DFT results

With r²SCAN, we obtain for vacancy-mediated migration of Ge in CMo [P6̄m2] (on the C sublattice, in a pair with one C vacancy) a net Bader charge of the Ge atom in the transition state of -0.07 e, a magnetic moment of Ge at the transition state of 0 μB, a relaxation volume ΔV_rel at the transition state of 12.7 Å^3, a minimum Ge-C distance at the transition state of 2.02 Å and a minimum Ge-Mo distance at the transition state of 2.30 Å. Calculations on Ge migration by the interstitial mechanism in Ti2AlC [P63/mmc] with r²SCAN yield a Bader charge on Ge in the most stable configuration of -2.36 e, a magnetic moment of Ge in the lowest-energy state of 0 μB, a ground-state relaxation volume of 9.8 Å^3, a d_min(Ge-Al) in the lowest-energy configuration of 2.39 Å and a d_min(Ge-Ti) in the lowest-energy configuration of 2.83 Å.